DFT results

compound  space group  method  result
Ga$_{4}$N$_{3}$Sb  Pm  HSE06  lowest ω$_{opt}$(Γ) (< 0 if imaginary) 75.07 cm⁻¹
LuInAl$_{2}$O$_{6}$ (lutetium indium aluminum oxide)  P$\bar{3}$m1  PBEsol  lowest ω$_{opt}$(Γ) (< 0 if imaginary) 85.46 cm⁻¹; mean electronic dielectric constant ε$_{∞}$ 3.983; orientationally averaged refractive index in the long-wavelength limit 1.996; optical anisotropy Δn (n$_{e}$ − n$_{o}$) -0.061
CaPbTeBr$_{2}$  P2/m  r2SCAN+rVV10  heat of formation -1.59 eV/atom
ordered Mg$_{0.2}$Cd$_{0.2}$Zn$_{0.6}$S$_{0.2}$Se$_{0.8}$  Cm  MACE-MPA-0 (machine-learned potential)  heat of formation -0.82 eV/atom